Computed values

| Formula | System | Functional | Remark | Result |
|---|---|---|---|---|
| the reaction CCHC(O)O* → CHC* + CO2* on Pt(111) | - | rev-vdW-DF2 | - | d_TS(C–C) of the breaking bond 2.16 Å; imaginary frequency of the transition state (magnitude, rigid slab) 474 cm-1; net Bader charge of the adsorbate at the transition state -0.42 e; change in forward activation energy on including zero-point energy -0.10 eV |
| a 2-atom Ni cluster on bare TiC(100) | lowest form found, unreacted with the surface | r²SCAN+rVV10 | this method missed its lab check | −E_form per atom of the adsorbed cluster, relative to isolated adatoms (positive = stable) 0.31 eV; dissociation energy for loss of one atom as an isolated adatom 0.62 eV; excess energy per atom relative to the bulk metal 1.28 eV; per-atom atomisation energy of the adsorbed cluster into gas-phase atoms, leaving the clean slab 3.57 eV |